Simulation summary

PBEsol gives the (001) surface of α-PbF2 (Pnma) (3.8 Å film) a γ_surf of 0.2 J m⁻².
r2SCAN predicts that the (100) SiC surface (Pmma, orthorhombic) (4.5 Å thick layer) has a γ_surf of 1.9 J m⁻². When SiC (phase not stated) is measured, the mean surface energy is 2.8 J/m² (ceramic).
PBE predicts that the (11-20) surface of TaWC (P3m1) (4.6 Å film) (remark: doubtful: it includes the strain energy of another functional's geometry) has a γ_surf of 3.6 J m⁻².
PET-OMat-S (machine-learned potential) predicts that the (100) Co2PtAl surface (I4/mmm, tetragonal) (9.1 Å thick layer) has a γ_surf of 2.0 J m⁻².
PBE gives the (110) TiMoSi4 surface (F222, orthorhombic) (8.1 Å thick layer) (remark: doubtful: it includes the strain energy of another functional's geometry) a γ_surf of 2.3 J m⁻².
PET-MAD-S 1.6+D3(BJ) (machine-learned potential) predicts that the (11-20) surface of Ga5As4Sb (R3m) (4.1 Å film) has a γ_surf of 0.6 J m⁻².
MACE-MPA-0 (machine-learned potential) predicts that the (010) surface of CoNiGeSi (Pmn21) (10.6 Å film) has a γ_surf of 1.7 J m⁻².
r2SCAN predicts that the (11-20) MgHgZn2O4 surface (P3m1, trigonal) (8.4 Å thick layer) (remark: doubtful: it includes the strain energy of another functional's geometry) has a γ_surf of 0.8 J m⁻².
LDA gives the (111) antifluorite K2S surface (12.5 Å thick layer) a γ_surf of 0.2 J m⁻².
PET-OMat-S (machine-learned potential) predicts that the (100) rutile VO2 surface (P42/mnm, tetragonal) (6.9 Å thick layer) has a γ_surf of 1.0 J m⁻².
MACE-MPA-0 (machine-learned potential) predicts that the (11-20) surface of AgInTe2 (R-3m) (8.4 Å film) has a γ_surf of 0.2 J m⁻².
PBE gives the (100) surface plane of stishovite (SiO2) (6.3 Å thick layer) (remark: doubtful: it includes the strain energy of another functional's geometry) a γ_surf of 1.0 J m⁻². Experimentally, SiO2 (phase not stated) has a mean surface energy of 0.287 J/m².